Simulation summary

Task: estimate the r²SCAN result for Ru migration by the vacancy mechanism in TaN (P-6m2) (on Ta's site, paired with a vacancy of Ta).
Answer: net Bader charge of the Ru atom in the transition state 0.34 e, magnetic moment of Ru at the transition state 0.0 μ_B, V_rel (saddle point) -1.2 Å^3, shortest Ru–N separation in the transition-state geometry 2.17 Å and shortest Ru–Ta separation in the transition-state geometry 2.66 Å

Task: estimate the HSE06-D3(BJ)//r2SCAN+rVV10 result for the reaction O-H* + Ru(EtCp)2 → O-Ru(EtCp)* + EtCpH (Ru(EtCp)2 = bis(ethylcyclopentadienyl)ruthenium) at a full inhibitor layer of 3-hexyne (bound by hexyne + H* → C6H11*; 3.0 per nm²) on hydroxylated monoclinic ZrO2(-111), with 4.5 bridging OH per nm² (1.33 nm² cell) (remark: not checked against measurements; from a constrained structure, not a true saddle).
Answer: transition-state energy relative to the separated reactants 5.19 eV, activation barrier relative to the adsorbed state 5.88 eV and change in transition-state energy on inhibition, inhibited minus uninhibited, most favourable site on each surface 4.40 eV

Task: estimate the PBEsol on r2SCAN geometries result for the recoil ejection of Si(OH) from the surface of Si(111), with one OH on each top Si atom (kick along the outward normal to the group Si(OH) as a whole, which has 3 Si-Si bonds to the surface and whose Si lies 2.15 Å below the highest atom, 1.15 nm² cell at 0 K) (remark: the same calculation in r2SCAN missed its lab check on differences between elements' cohesive energies).
Answer: unrelaxed removal energy of neutral Si(OH) (all atoms fixed) 5.91 eV

Q: What does RPBE on rescaled r2SCAN geometries give for an unsupported (111) film with a thickness of 0.37 nm, made of cubic TiN (No. 225) (3 atomic layers, both faces Ti-terminated, 300 K, current along [10-1]) (remark: not checked against measurements)?
A: The ballistic conductance per width G/W at -0.2 eV relative to the Fermi level is 3.09 G₀/nm, the ballistic conductance per width G/W at -0.1 eV relative to the Fermi level is 4.56 G₀/nm, the ballistic conductance per width G/W at +0.1 eV relative to the Fermi level is 4.80 G₀/nm and the ballistic conductance per width G/W at +0.2 eV relative to the Fermi level is 5.22 G₀/nm.

Task: estimate the TASK on r2SCAN geometries result for Si (Fd-3m) with Sn on 1.56% of the Si sites (7.7×10²⁰ cm⁻³) (periodic array of neutral dopants, at the undoped r2SCAN lattice, no spin-orbit coupling) (remark: the same calculation in HSE06 missed its lab check).
Answer: theoretical Δ(EC − EV) on doping for the host-like band edges -0.042 eV

Q: What does PBE0-D3(BJ)//ωB97X-D3(BJ) give for the gas-phase dissociative electron attachment e⁻ + Te(OMe) → Te + OCH3⁻ (remark: not checked against measurements)?
A: The Eth (thermochemical, 0 K) is 0.65 eV.

Task: estimate the HSE06 result for N on C's site in C (Fd-3m).
Answer: N–C nearest-neighbour bond length for charge 0 1.47 Å, displacement of N from the lattice site in charge state 0 0.23 Å, N–C nearest-neighbour bond length for charge -1 1.43 Å and displacement of N from the lattice site in charge state -1 0.36 Å

Q: What does r²SCAN give for Si:ZrO2, tetragonal P42/nmc, 6.25% cation-site substitution with 3.12% O-site vacancies that are not charge-compensated (stress-free, one quasi-random Zr30Si2O62 cell) (remark: the same calculation in r2SCAN+rVV10 missed its lab check)?
A: The ⟨ε^S⟩, static relative permittivity is 45.4, the lowest principal clamped static permittivity ε^S is 23.4, the intermediate principal static dielectric constant at constant strain is 48.5 and the ε_max^S (static, largest principal value) is 64.2.